DFT results

Task: estimate the PBEsol result for Al3Ga2ScN6 (C2/m).
Answer: mean distance from Sc to its 6 nearest neighbours 2.171 Å and mean distance from Ga to its 6 nearest neighbours 2.120 Å

Task: estimate the r²SCAN result for Al4ScYN6 (Cm).
Answer: mean distance from Sc to its 6 nearest neighbours 2.187 Å and mean distance from Al to its 6 nearest neighbours 2.129 Å

Task: estimate the PBE result for Sc3GaSeTe5 (Pm).
Answer: mean distance from Sc to its 6 nearest neighbours 2.895 Å

Q: What does PBE give for InSc3Y2N6 (Cm)?
A: The mean distance from Sc to its 6 nearest neighbours is 2.303 Å and the mean distance from Y to its 6 nearest neighbours is 2.380 Å.

Task: estimate the PBEsol result for ScLaBe2O5 (Cc).
Answer: mean distance from Sc to its 6 nearest neighbours 2.155 Å

Q: What does PBE give for ScGa2AlN4 (Cm)?
A: The mean distance from Sc to its 6 nearest neighbours is 2.206 Å and the mean distance from Ga to its 6 nearest neighbours is 2.148 Å.